Bis(ethylcyclopentadienyl)ruthenium adsorbed on a full inhibitor layer of 2,2,6,6-tetramethyl-3,5-heptanedione (enol) (bound by Hthd + OH* → C11H19O2* + H2O; 1.4 per nm²) on amorphous SiO2 film surface with an areal OH density of 4.1/nm² (1.45 nm² surface unit cell, gas-phase pressure of 10 Pa) was studied in transition-state theory on HSE06-D3(BJ)//r2SCAN+rVV10 (remark: not checked against measurements; one patch of a glass that a learned potential made; the reference layer relaxed to a lower form; the slab has a lower form; with estimated vibrations), where its lg θeq for molecular adsorption at 250 °C, with no reactions considered equals -6.5. Within transition-state theory on r2SCAN+rVV10, methoxo(methyl)bis(methylcyclopentadienyl)hafnium adsorbed on a full inhibitor layer of pyridine (bound by pyridine → pyridine*; 2.5 per nm²) on bare Ru(0001) surface (1.57 nm² surface unit cell, gas-phase pressure of 10 Pa) (remark: not checked against measurements; with estimated vibrations) is found to have a lg θeq for molecular adsorption at 250 °C, with no reactions considered of -6.9.